DFT-PBEsol run on Co3Cu3Ta2 (Cm), (010) surface, 9.0 Å film finished: surface energy γ = 2.84 J/m2
rMS-RPBEl run on F4LiV (Cmmm), (010) surface, 10.0 Å film finished: ionization potential (IP) = 5.44 eV